{"formula": "HfNb₂Mo₅", "sg": "#139", "xc": "PBEsol", "C33 [GPa]": 401.3, "C44 [GPa]": 70.76, "Hill-averaged Poisson ratio": 0.327, "speed of sound (longitudinal, polycrystalline) [km/s]": 5.706, "transverse sound velocity v_t of the polycrystalline aggregate [km/s]": 2.894, "Debye temperature Θ_D from the average sound velocity [K]": 380.9}
{"formula": "ZrNbAl", "sg": "#194", "xc": "HSE06", "C33 [GPa]": 307.6, "C44 [GPa]": 62.91, "Hill-averaged Poisson ratio": 0.270, "speed of sound (longitudinal, polycrystalline) [km/s]": 6.168, "transverse sound velocity v_t of the polycrystalline aggregate [km/s]": 3.460, "Debye temperature Θ_D from the average sound velocity [K]": 432.8}